formula & symmetry & theory & result \\
\hline
Al$_{2}$Rh$_{2}$Mg & P4/mbm, No. 127 & DFT-r2SCAN & mean Bader charge (Mg) 1.56 e; mean Bader charge (Rh) -2.59 e; mean Bader charge (Al) 1.81 e \\
ZrPd6Pt & P4/mmm & DFT-r2SCAN & mean Bader charge (Zr) 1.83 e; mean Bader charge (Pd) -0.25 e; mean Bader charge (Pt) -0.30 e \\